| crystal | space group | case | theory | remark | surface energy [J/m2] |
|---|---|---|---|---|---|
| Mg₂Ag₃In(11-20) slab | #164 | 9.4 Å film | SCAN+rVV10 | doubtful: it includes the strain energy of another functional's geometry | 0.99 |
| Ca₃Ga₂Ge₂(010) slab | #71 | 4.4 Å film | DFT-r2SCAN | - | 0.97 |
| B₄PAs₂Sb(010) slab | #8 | 3.4 Å film | PBEsol+D3(BJ) | doubtful: it includes the strain energy of another functional's geometry | 1.49 |
| LuAlSi(100) slab | #63 | 7.9 Å film | DFT-r2SCAN | - | 1.44 |
| YPtNi(10-10) slab | #189 | 5.9 Å film | DFT-HSE06 | doubtful: it includes the strain energy of another functional's geometry | 1.65 |
| V₈Ir(110) slab | #139 | 12.6 Å film | DFT-r2SCAN | - | 3.04 |
| Ta₂W(001) slab | #139 | 14.6 Å film | PET-OMat-S (machine-learned potential) | - | 2.69 |
| HfZr₂Rh₂NiAl₃(010) slab | #38 | 18.2 Å film | DFT-PBEsol | - | 2.24 |
| LaLuO₃(11-20) slab | #156 | 7.5 Å film | SevenNet-0 (machine-learned potential) | - | 0.90 |
| AgSn(100) slab | #87 | 5.3 Å film | GAM | doubtful: it includes the strain energy of another functional's geometry | 0.30 |
| CaPtH₄(100) slab | #71 | 11.6 Å film | HISS | doubtful: it includes the strain energy of another functional's geometry | 0.55 |
| Mg4CuO5 | I4/mmm | (110) surface, 6.3 Å film | DFT-r2SCAN | - | 0.99 |
| ordered Mg₀.₅Hg₀.₅S(010) slab | #8 | 10.3 Å film | SCAN | doubtful: it includes the strain energy of another functional's geometry | 0.45 |
| K₅AuI₄(100) slab | #139 | 9.8 Å film | DFT-PBEsol | - | 0.19 |
| LaPdAuAg(11-20) slab | #160 | 9.2 Å film | DFT-HSE06 | doubtful: it includes the strain energy of another functional's geometry | 0.94 |
| La₃Ni₂Si₃(010) slab | #63 | 10.9 Å film | MACE-MPA-0 (machine-learned potential) | - | 0.83 |